Calculated properties

DD-RSH-CAM predicts that Cl on Se's site in MgZnSe2 (P-4m2) (an ordered alloy) (remark: a charge may not be stable; this method missed its lab check) has a (+1/−1) level relative to the valence band maximum of 3.66 eV and a (+1/−1) level's depth below the conduction band minimum of 0.09 eV. HSE06 hybrid DFT gives a vacancy on the phosphorus sublattice (V(P)) in cubic gallium phosphide (net spin 0 μB at charge +1 and 1 μB at charge 0) (remark: one charge is never the lowest (negative U)) a (+1/0) level relative to the valence band maximum of 1.30 eV and a (+1/0) level's depth below the conduction band minimum of 0.96 eV. r²SCAN+rVV10+SOC gives W-substitutional Cd in freestanding ML 2H-WS₂ (remark: such values missed their lab check) a (+1/0) level relative to the valence band maximum of -0.04 eV, a (+1/0) level's depth below the conduction band minimum of 1.75 eV, a (+1/0) charge transition level relative to the vacuum level of -5.76 eV, a (0/−1) level relative to the valence band maximum of 0.94 eV, a (0/−1) level's depth below the conduction band minimum of 0.77 eV and a (0/-1) charge transition level relative to the vacuum level of -4.78 eV. HISS gives a defect pair of a silicon dopant on a hafnium site and a niobium dopant on a hafnium site (Si(Hf)–Nb(Hf)) in monoclinic hafnia (P2₁/c, No. 14) (net spin 2 μB at charge -1 and 1 μB at charge -2, in a metastable form at charge -2) (remark: this method missed its lab check) a (−1/−2) level relative to the valence band maximum of 6.31 eV and a (−1/−2) level's depth below the conduction band minimum of 0.27 eV.